With a model fitted to full electron-phonon transport (PBEsol, on bands fitted to HSE06's, with spin-orbit coupling), we obtain for CdAlAsSe in R3m (carriers: holes) (remark: not converged) a best power factor with holes, as a mean over directions, by a model fitted to full matrix elements of 7.5 μW/(cm K²).